DFT results

Calculations on perovskite-structured LaErO3 (stress-free Pnma crystal, a ≤ b ≤ c along the pseudocubic cell edges) with DFT-LDA (remark: the same calculation in r2SCAN+rVV10 missed its lab check) yield a soft phonon frequency for polarization along a of 128 1/cm, an ω_soft (E ∥ b) of 128 1/cm, a soft-mode wavenumber along c of 74 1/cm, a fractional soft-mode contribution to ε_ion along a of 0.23, a Δε_soft/ε_ion along b of 0.23 and a fraction of the c-axis ionic permittivity due to the soft mode of 0.65.
Calculations on Cu/Nb(2 ML)/W(110) (single adatom, pseudomorphic film) with r2SCAN+rVV10 (remark: the added element's arrangement is assumed) yield a distance to the closest Nb atom at the transition state for the easiest surface hop of 2.53 Å, a hTS of the easiest hop (zero at the clean surface's outermost atom) of 2.06 Å, a Bader charge at the transition state of the lowest-barrier hop of -0.40 e and a magnitude of the adatom's Hirshfeld spin moment at the transition state of the lowest-barrier hop of 0.00 Bohr magnetons.
Calculations on cubic niobium mononitride (No. 225) (pure shear stress on the (110) plane in the [1-10] direction) with r2SCAN meta-GGA (remark: in r2SCAN the structure is unstable, or nearly so, even before it's strained) yield a length of the most stretched Nb–N bond at 17.5% shear strain of 2.468 Å and a length of the most stretched Nb–N bond at 21% shear strain of 2.530 Å.
With r2SCAN+rVV10//rev-vdW-DF2, we obtain for the reaction Al(acac)(CH3)2* → Al(acac)(CH3)* + CH3* on Al/Co-terminated CoAl(110) (acac: acetylacetonate) (remark: the same calculation in rev-vdW-DF2 missed its lab check; the program warned about an electronic state; the slab's lower magnetic state isn't used) a barrier height from the adsorbed reactant to the transition state of 0.35 eV and an energy of the activated complex relative to the reactant in the gas phase of -2.08 eV.